CsSnCl₂Br perovskite (P4/mmm, tetragonal), +3% (001) biaxial strain; DFT (r2SCAN); relative change in the (001) interplanar spacing: -0.890 %
rutile TiO₂, +1.2% (001) biaxial strain; DFT (PBEsol); relative change in the (001) interplanar spacing: -0.736 %
AgO4I (I-42m), -0.5% biaxial strain in the (001) plane; PBE+D3(BJ); relative change in the (001) interplanar spacing: 0.637 %
CuAu-ordered Ga2PAs (P-4m2), -1% biaxial strain in the (001) plane; DFT (PBEsol); relative change in the (001) interplanar spacing: 0.888 %
γ-Nb₄N₃ (I4/mmm, tetragonal), -2.4% (001) biaxial strain; DFT (LDA); relative change in the (001) interplanar spacing: 1.084 %
Sr₂TiNbO₆ (P4/mmm, tetragonal), -2% (001) biaxial strain; DFT (PBE); relative change in the (001) interplanar spacing: 1.214 %
Ni₆MgAlC₂ (P4/mmm, tetragonal), +1.5% (001) biaxial strain; DFT (PBE); relative change in the (001) interplanar spacing: -0.962 %
Pb₂ZrTiO₆ (I4/m, tetragonal), +1.5% (001) biaxial strain; DFT (PBEsol); relative change in the (001) interplanar spacing: -1.092 %
ordered Ge₀.₅Si₂.₅N₄ (I4̄, tetragonal), +0.8% (001) biaxial strain; DFT (PBE); relative change in the (001) interplanar spacing: -0.838 %
Ni₄MnCu₃ (I4/mmm, tetragonal), +1% (001) biaxial strain; DFT (PBE); relative change in the (001) interplanar spacing: -1.448 %
NiAu₂O₄ (I4₁/a, tetragonal), -1% (001) biaxial strain; DFT (PBE); relative change in the (001) interplanar spacing: 0.968 %
RuCoSnAl (P4mm, tetragonal), -1% (001) biaxial strain; DFT (PBE); relative change in the (001) interplanar spacing: 0.797 %
Sr₂TiSnO₆ (P4mm, tetragonal), +1.5% (001) biaxial strain; DFT (LDA); relative change in the (001) interplanar spacing: -1.058 %
SrCa₆Cd (P4/mmm, tetragonal), -1.6% (001) biaxial strain; DFT (PBEsol); relative change in the (001) interplanar spacing: 2.386 %
Ba₂RuSnO₆ (P4/mmm, tetragonal), -0.5% (001) biaxial strain; DFT (PBEsol); relative change in the (001) interplanar spacing: 0.321 %
rutile VO2 (P42/mnm), -1% biaxial strain in the (001) plane; DFT (PBEsol); relative change in the (001) interplanar spacing: 0.757 %
ordered Mg₀.₅Zn₀.₅O (P4/mmm, tetragonal), -0.75% (001) biaxial strain; DFT (PBEsol); relative change in the (001) interplanar spacing: 0.666 %
TiSi₂C₃ (I4̄m2, tetragonal), -2% (001) biaxial strain; DFT (PBE); relative change in the (001) interplanar spacing: 1.573 %
PbZnO₂ (P4/nmm, tetragonal), +1% (001) biaxial strain; DFT (PBEsol); relative change in the (001) interplanar spacing: -1.069 %
Sc₂InN₃ (I4/mmm, tetragonal), -0.5% (001) biaxial strain; DFT (PBE); relative change in the (001) interplanar spacing: 0.395 %
defect chalcopyrite HgGa₂Se₄ (I4̄, tetragonal), +2% (001) biaxial strain; DFT (r2SCAN); relative change in the (001) interplanar spacing: -2.322 %
FeCo₂Ni (P4/mmm, tetragonal), +2.4% (001) biaxial strain; DFT (PBEsol); relative change in the (001) interplanar spacing: -2.858 %
rutile RuO₂, -3.6% (001) biaxial strain; DFT (PBEsol); relative change in the (001) interplanar spacing: 2.619 %
Pb4C3Ge (P-4m2), +3% biaxial strain in the (001) plane; DFT (PBEsol); relative change in the (001) interplanar spacing: -3.369 %